Within r2SCAN, monoclinic ClF6K2 in C2/m, monoclinic is found to have a theoretical electronic band gap of 1.16 eV.